Computed values

Formula	Space group	Functional	Result
monoclinic Cs₂TiS₄	C2/c	r2SCAN+rVV10	mean atomic volume 28.4 Å³ per atom
hexagonal TaWB₆	P6₃/mmc	r²SCAN	D_calc 9.45 g/cm3; atomization energy per atom 7.04 eV/atom; DOS(E_F) 0.21 per eV per atom
trirutile zinc antimonate	-	r²SCAN	shear modulus G 96 GPa; Young's modulus E 249 GPa
rhombohedral BaPbF₆ (barium hexafluoroplumbate)	R3̄	r²SCAN	ΔH_f -2.96 eV/atom